According to hybrid DFT (HSE06), Zn on Y's site in cubic Y2O3 (space group Ia-3) (on the Y site with 6 O neighbours at a mean 2.28 Å, net spin 3 μB at charge +2 and 2 μB at charge +1, in a metastable form at charge +1) (remark: the same atoms are lower as another defect; the spin is unsure; such values missed their lab check) has an effective phonon energy at charge +2, +2/+1 configuration coordinate of 22 meV, a relaxation energy in charge state +1, from the equilibrium geometry of charge state +2 of 1.10 eV, a HR factor, q = +1, starting at the q = +2 geometry of 39 and an effective phonon energy at charge +1, +2/+1 configuration coordinate of 23 meV.
At the DFT (r2SCAN) level, a Be_{Al} center in sapphire (Al2O3) (net magnetization 2 μB (q = +1), 1 μB (q = 0)) (remark: such values missed their lab check) shows an effective phonon energy at charge +1, +1/0 configuration coordinate of 46 meV, a relaxation energy in charge state 0, from the equilibrium geometry of charge state +1 of 0.80 eV, a HR factor, q = 0, starting at the q = +1 geometry of 11, an effective phonon energy at charge 0, +1/0 configuration coordinate of 57 meV and a spectral width of the emission at T = 0 K (e⁻ capture, initial q = +1) of 0.58 eV.
At the DFT (r2SCAN) level, a Br_{O} center in bixbyite In2O3 (space group Ia-3) (net magnetization 1 μB (q = +2), 0 μB (q = +1)) (remark: one charge would lose its carrier to a band; such values missed their lab check) shows an effective phonon energy at charge +2, +2/+1 configuration coordinate of 16 meV, a relaxation energy in charge state +1, from the equilibrium geometry of charge state +2 of 0.95 eV, a HR factor, q = +1, starting at the q = +2 geometry of 36, an effective phonon energy at charge +1, +2/+1 configuration coordinate of 22 meV and a spectral width of the emission at T = 0 K (e⁻ capture, initial q = +2) of 0.44 eV.
At the hybrid DFT (HSE06) level, the F_{i}-Li_{Ga} complex in GaN (net magnetization 0 μB (q = +1), 1 μB (q = 0)) (remark: the same atoms are lower as another defect; the spin is unsure; may be a broken-symmetry spin state; such values missed their lab check) shows an effective phonon energy at charge +1, +1/0 configuration coordinate of 28 meV, a relaxation energy in charge state 0, from the equilibrium geometry of charge state +1 of 0.77 eV, a HR factor, q = 0, starting at the q = +1 geometry of 22 and an effective phonon energy at charge 0, +1/0 configuration coordinate of 31 meV.
At the hybrid DFT (HSE06) level, the Va_{O}-Mg_{Hf} complex in ordered Hf0.5Zr0.5O2 (space group Pc) (O site, 2 Hf + 1 Zr neighbours at a mean 2.11 Å, net moment 1 μB at charge +1 and 0 μB at charge 0) (remark: one charge is never the lowest (negative U); such values missed their lab check) shows an effective phonon energy at charge +1, +1/0 configuration coordinate of 33 meV, a relaxation energy in charge state 0, from the equilibrium geometry of charge state +1 of 1.41 eV, a HR factor, q = 0, starting at the q = +1 geometry of 34, an effective phonon energy at charge 0, +1/0 configuration coordinate of 37 meV and a spectral width of the emission at T = 0 K (e⁻ capture, initial q = +1) of 0.59 eV.
At the DFT (r2SCAN) level, a Sc_{Hf} center in ferroelectric orthorhombic HfO2 (net magnetization 2 μB (q = +1), 1 μB (q = 0)) (remark: the same atoms are lower as another defect; one charge would lose its carrier to a band; such values missed their lab check) shows an effective phonon energy at charge +1, +1/0 configuration coordinate of 20 meV, a relaxation energy in charge state 0, from the equilibrium geometry of charge state +1 of 0.79 eV, a HR factor, q = 0, starting at the q = +1 geometry of 21, an effective phonon energy at charge 0, +1/0 configuration coordinate of 29 meV and a spectral width of the emission at T = 0 K (e⁻ capture, initial q = +1) of 0.43 eV.
At the hybrid DFT (HSE06) level, the H_{i}-N_{As} complex in GaAs (total magnetization (μB): 1 for q = 0, 0 for q = -1, metastable minimum for q = 0) (remark: one vibration describes it poorly; such values missed their lab check) shows an effective phonon energy at charge 0, 0/-1 configuration coordinate of 15 meV, a HR factor, q = -1, starting at the q = 0 geometry of 37 and an effective phonon energy at charge -1, 0/-1 configuration coordinate of 20 meV.